BaMn2Sb2 (I4/mmm)
functional: r2SCAN+D4
formation enthalpy: -0.76 eV per atom

tetragonal La₅Si₃ (I4/mcm)
functional: vdW-DF-cx
formation enthalpy: -0.64 eV per atom

orthorhombic FeNaO₂ (Pna2₁)
functional: BEEF-vdW
formation enthalpy: -1.59 eV per atom
measured: formation enthalpy -698.3 kJ/mol (orthorhombic, 298 K)

alpha-InCl
functional: PET-MAD (a learned potential that was trained on r2SCAN), at its own relaxed structure and not DFT's
formation enthalpy: -0.98 eV per atom
measured: formation enthalpy -186 kJ/mol (298 K)